DFT results

When the gas-phase dissociative ionization e⁻ + iPr → CMe2⁺ + H + 2 e⁻ (parent molecule: isopropyl radical) is calculated with r2SCAN-D4//ωB97X-D3(BJ) (remark: not checked against measurements), the minimum energy thermochemically required for the reaction at 0 K is 11.78 eV.